Simulation summary

c-boron nitride, interstitial hydrogen paired with magnesium incorporated on the boron sublattice, charge -1, spin 1/2, about C3v symmetry, nucleus: N with 4 B at 1.56 to 1.59 Å, 3.14 Å from the atom with the most spin, mean of 3 alike
functional: DFT-HSE06
remark: this charge is never the stable one
isotropic hyperfine parameter A_iso of ¹⁴N: 6.58 MHz
¹⁴N anisotropic hyperfine constant b (A∥ = a + 2b): 0.21 MHz
local spin population from Voronoi analysis: 0.003 electrons
Ns↑ − Ns↓ in the atom's PAW sphere: 0.002 electrons
atomic p spin population ρp (PAW sphere): 0.001 electrons

aluminum nitride, magnesium incorporated on the aluminum sublattice paired with carbon incorporated on the nitrogen sublattice, charge -1, spin 1/2, about C3v symmetry, nucleus: N with 4 Al at 1.88 to 1.92 Å, 2.94 Å from the atom with the most spin, mean of 3 alike
functional: DFT-HSE06
isotropic hyperfine parameter A_iso of ¹⁴N: 6.81 MHz
¹⁴N anisotropic hyperfine constant b (A∥ = a + 2b): 2.14 MHz
¹⁴N quadrupole coupling constant e²qQ/h: 0.12 MHz
quadrupolar asymmetry parameter ηQ: 0.07
local spin population from Voronoi analysis: 0.039 electrons
Ns↑ − Ns↓ in the atom's PAW sphere: 0.003 electrons

β-Si3N4 [P63/m], Pd on Si's site, charge -1, spin 3/2, about Cs symmetry, nucleus: N with 2 Si at 1.66 to 1.67 Å and 1 Pd at 2.01 Å, 2.01 Å from the atom with the most spin, mean of 2 alike
functional: r2SCAN on HSE06 geometries
remark: the ground state is unsure; in a test radical the isotropic part was over 25% off the all-electron value
isotropic hyperfine parameter A_iso of ¹⁴N: 11.7 MHz
¹⁴N anisotropic hyperfine constant b (A∥ = a + 2b): 3.19 MHz

gallium nitride, nitrogen self-interstitial paired with iron incorporated on the gallium sublattice, charge -1, spin 3/2, about Cs symmetry, nucleus: N with 1 N at 1.39 Å, 2 Ga at 1.86 to 2.03 Å and 1 Fe at 1.91 Å, part of the defect, 1.91 Å from the atom with the most spin, mean of 2 alike
functional: PBEsol on HSE06 geometries
isotropic hyperfine parameter A_iso of ¹⁴N: 1.91 MHz
¹⁴N anisotropic hyperfine constant b (A∥ = a + 2b): -1.41 MHz
¹⁴N quadrupole coupling constant e²qQ/h: -3.20 MHz
local spin population from Voronoi analysis: -0.018 electrons